Crystal & System & Method & Remark & Vertical charge transition level above the In$_{0.5}$Ga$_{0.5}$As VBM (charge +3 → +2) [eV] & Ionic relaxation energy in charge state +2 after a vertical transition from charge state +3 [eV] & ΔQ (+3/+2) [amu^½ Å] \\
\hline
Ga vacancy near the pseudomorphic In$_{0.5}$Ga$_{0.5}$As/InP(001) interface & 5.2 Å into the In$_{0.5}$Ga$_{0.5}$As from interface 1, site bonded to 4 As & DFT-HSE06 & one site in one model; a metastable level; the defect moves or rebonds away from this site; this method missed its lab check & 0.71 & 0.55 & 12.4 \\